Computed values

crystal  space group  functional  result
In4Ga2Bi  Cmmm  r²SCAN  plasma energy 7.07 eV; rms electron group velocity at EF 10.8 ×10⁵ m/s; ρλ 11.2 ×10⁻¹⁶ Ω m²; minimum plasma energy ħω_p 6.31 eV; Drude plasma energy (maximum over directions) 7.52 eV; resistivity × MFP along the best axis 10.1 ×10⁻¹⁶ Ω m²
La3Co2Ga2N3  I4/mmm  r²SCAN  Fermi-level density of states 0.39 per eV per atom
CuP₂O₆  C2/c, no. 15  HSE06  magnitude of the largest Cu magnetic moment within atomic spheres 0.82 Bohr magnetons
intermetallic FrInPb  P4/nmm, no. 129  r²SCAN  real part of the dielectric function at 633 nm 3.3; imaginary part of the dielectric constant at a wavelength of 633 nm 15
Cs₃WF₆ (cesium tungsten fluoride)  P4/mnc, no. 128  r2SCAN+U  ΔHf -2.87 eV per atom
NiCN₂  P6₃/mmc, no. 194  r2SCAN shifted to the HSE06 gap  calculated onset–gap separation (E_onset − E_gap) 0.35 eV; direct optical absorption onset E_onset at 10 μm⁻¹ 3.72 eV; direct optical absorption coefficient α at λ = 589 nm 0.00 per μm; ideal solar cell efficiency for a 0.5 μm thick absorber with direct absorption only 0.6 %
SrCaAg10  Pmmm  r²SCAN  Bader volume averaged over Sr sites 20.2 Å³; Bader volume averaged over Ca sites 15.7 Å³; Bader volume averaged over Ag sites 21.8 Å³
intermetallic Ba₂MgSn₃  Cm, no. 8  r²SCAN  mean Bader effective charge QB of Ba 1.23 e; mean Bader effective charge QB of Mg 1.29 e; mean Bader effective charge QB of Sn -1.25 e
Ca2MgPtAl3Ge2  Amm2  r²SCAN  elastic stiffness C44 60.7 GPa; elastic stiffness C55 69.4 GPa; elastic stiffness C66 64.8 GPa
TlBiTeSe  R3m, no. 160  r2SCAN+rVV10  E_hull 4 meV atom⁻¹; cohesion energy 2.95 eV per atom; crystal density 8.02 g/cc; energy of formation including the spin-orbit interaction -0.330 eV per atom
HfAuGa  P-6m2  r²SCAN  Fermi-level density of states 0.29 per eV per atom
intermetallic PdAu₆In₂  C2/m, no. 12  r²SCAN  elastic stiffness C46 12.2 GPa